protonolysis reaction Sn(CH3)F3(g) + HF(g) → SnF4(g) + CH4(g) by ωB97X-D3(BJ) -> first reactant's reacting Sn–C bond length 2.09 Å, first-reactant Mayer bond order for the Sn–C bond that undergoes reaction 1.09, Hirshfeld atomic charge on tin in reactant 1 0.82 e, length of the reacting H–F bond in the second reactant 0.93 Å, Mayer bond index for the H-F bond that reacts in the second reactant 0.97